DFT results

crystal; symmetry; case; theory; mean atomic volume [Å³/atom]
Mg2ZnO3; I4/mmm; -; PET-OMat-S+D3(BJ) (machine-learned potential); 9.6
InGa4AlNAs5; Cm, #8; -; DFT-PBEsol; 21.3
Ba3Lu2O7; I4/mmm, #139; ε_biax = +2% in the (110) plane; SG4; 16.9
Zr4In2CO; P-3m1; -; PET-OMat-S (machine-learned potential); 18.1
Al2Sn2Se3S; Fmm2; -4.5% uniaxial strain along [010]; DFT-r2SCAN; 25.3
ordered Cs1.5Na0.5AuAs0.5P0.5; Pm, #6; -; DFT (LDA); 33.9
ordered Cd0.2Hg0.8Se; I-4, #82; -; DFT-r2SCAN; 29.4
CdPtSn2O6; Cmmm, #65; -; MACE-MPA-0 (machine-learned potential); 13.1
BaGeAs2O8; C2/m; -; DFT-r2SCAN; 14.0
Sr3SbBr3; Pm-3m, #221; -; r2SCAN+SOC; 38.0
ordered BaZr0.5Ti0.5N2; P4mm, #99; -; vdW-DF-cx; 16.8
Pb4Ta2O9; P63/m; -; r2SCAN+rVV10; 15.9